DFT results

Q: What does HSE06 give for the (001) surface of Nb6Mo5Mn in Immm (6.7 Å film)?
A: The work function φ is 4.8 eV.